Formula & Case & Method & Remark & Reacting Mo-C distance at the transition state [Å] & Reacting Mo-Ti distance at the transition state [Å] & Reacting C-Ti distance at the transition state [Å] \\
\hline
clean TiN(100) surface & reaction Mo(CO)6 → Mo(CO)5* + CO* at a full inhibitor layer of 2,2,6,6-tetramethyl-3,5-heptanedione (enol) (bound by Hthd → C11H19O2* + ½ H2; 1.7 per nm²), 1.78 nm² cell & r²SCAN+rVV10 & an unconfirmed saddle & 2.50 & 3.78 & 2.42 \\